DFT-PBE gives InGa3PSb3 (space group R3m) a volume of 28.9 Å³/atom. GLLB-SC predicts that WMoTe4 (space group P-6m2) has a mean electron mass of 0.48 m_e. DFT-PBEsol gives WCu (space group P4/mmm) ((001) in-plane biaxial strain of -3%) a volume of 13.3 Å³/atom. PBE+D3(BJ) predicts that SnReS3Se (space group P3m1) (uniaxial [0001] strain of +2.4%) has a density of states within about 0.2 eV of the Fermi level of 0.508 states/eV per atom, an energy relative to the unstrained cell of 1.246 meV/atom and a uniaxial stress, positive in tension of 0.940 GPa. r2SCAN+rVV10 gives 211 MAX phase Zr2AlC ((0001) in-plane biaxial strain of -1%) a density of states within about 0.2 eV of the Fermi level of 0.310 states/eV per atom. DFT-PBEsol gives Na2O6IBr (space group Cm) (remark: doubtful) a mean electron mass of 3.38 m_e. DFT-PBEsol predicts that GeScInSe4 (space group I-4m2) (+2% biaxial strain in the (001) plane) has a density of states within about 0.2 eV of the Fermi level of 0.216 states/eV per atom, an energy relative to the unstrained cell of 8.021 meV/atom and a mean in-plane stress, positive in tension of 2.686 GPa. GFN1-xTB (tight binding) gives Ga5P2As2Sb (space group I-4m2) a volume of 24.3 Å³/atom. DFT-PBE predicts that inverse perovskite Ca3PbO (remark: doubtful) has a longitudinal speed of sound in a polycrystal of 4.619 km/s, a transverse speed of sound in a polycrystal of 2.869 km/s and an elastic Debye temperature of 328.0 K. optB88-vdW predicts that MgCd2Zn2Se5 (space group C2/m) (remark: doubtful) has a density of states within about 0.2 eV of the Fermi level of 0.140 states/eV per atom. MACE-MPA-0 (machine-learned potential) predicts that Fe13Mn3 (space group P4/mmm) ((001) in-plane biaxial strain of -1.5%) has a volume of 11.4 Å³/atom. AM05 predicts that CrSi (space group P63/mmc) has a density of states within about 0.2 eV of the Fermi level of 0.879 states/eV per atom, a mean Fermi velocity of 2.103 10⁵ m/s, a spin polarisation near the Fermi level of 25.09 %, a largest spin moment on one atom of 1.682 μB and an energy relative to the P213 structure of 934.5 meV/atom. PBE+D3(BJ) predicts that β-BiI (under uniaxial strain of +3% in the [100] direction, other dimensions fixed) has an energy relative to the unstrained cell of 2.252 meV/atom and a uniaxial stress, positive in tension of 0.583 GPa. DFT-PBE predicts that GaAlNSb (space group P3m1) has a volume of 19.0 Å³/atom. DFT (LDA) gives Ba2CaOsO6 (space group Fm-3m) (at 3 GPa) a calculated band gap of 0.00 eV. DFT-PBE gives PbS2O5 (space group P21/c) (remark: doubtful) a mean electron mass of 1.78 m_e. SevenNet-l3i5 (machine-learned potential) predicts that Sr2TiRuO6 (space group P4/mmm) (-3% uniaxial strain along [100]) has an energy relative to the unstrained cell of 7.223 meV/atom and a uniaxial stress, positive in tension of -6.283 GPa. PET-MAD-S 1.6 (machine-learned potential) predicts that Ti3MoSi3Ge (space group Pm) has a shear modulus (Hill average) of 66.90 GPa and a Young's modulus (Hill average) of 172.6 GPa. DFT (LDA) gives Fe3NiB2 (space group Cmcm) (remark: doubtful: it includes the strain energy of another functional's geometry) an energy of formation of -0.30 eV/atom. DFT-PBE gives NaCl-type InTe (uniaxial [001] strain of -3%) a lowest optical phonon at the zone centre (negative if imaginary) of 64.31 cm⁻¹. PBE+D3(BJ) predicts that MoReS2Se2 (space group Cm) (+3% biaxial strain in (100), no Poisson relaxation) has a density of states within about 0.2 eV of the Fermi level of 0.518 states/eV per atom, an energy relative to the unstrained cell of 18.48 meV/atom and a mean in-plane stress, positive in tension of 5.182 GPa. GFN1-xTB (tight binding) predicts that Al5PAs4 (space group R3m) (remark: without LO-TO splitting) has a top optical phonon of 418 cm-1. MACE-MPA-0 (machine-learned potential) gives SnGe2SiO8 (space group Pmmm) a volume of 10.0 Å³/atom. LAK predicts that HfTiNb2N4 (space group P2/m) (+1% uniaxial strain along [001]) has a volume of 11.0 Å³/atom.